Simulation summary

Within r²SCAN on r²SCAN+rVV10 geometries, a surface O atom (bonded to Si, and to Mo of the adsorbate; 0.1 Å above the adsorbate-free surface's top heavy atom) beside the adsorbed product of the step O-MoOCl3* + H2O → O-MoCl3(OH)2* (earlier: MoOCl4 binds at O-H and loses Cl as HCl) on α-cristobalite SiO<sub>2</sub>(101) with 4.9 Q³ silanols/nm² (surface concentration Γ = 0.61 nm⁻²) (remark: the product may have lower forms) is found to have a Bader charge of O (ground state) of -1.24 e and a Bader charge of O (with the core hole, counting its charge) of -0.80 e.